First-principles data

Task: estimate the r2SCAN meta-GGA result for B2 InPd.
Answer: density of states N(E) averaged over approximately EF ± 0.4 eV 0.310 states/eV per atom